HfCp(NMe2)3 adsorbed on bare Ti(0001), non-dissociative adsorption, θ = 0.84 nm⁻² by r²SCAN+rVV10 (remark: the slab's magnetism is unchecked; the slab's magnetism is probably much exaggerated; at best metastable, as a reacted form is lower in r2SCAN+rVV10) → ΔWF on adsorption -0.92 eV, magnitude of the net Hirshfeld spin moment on the adsorbate 0.33 Bohr magnetons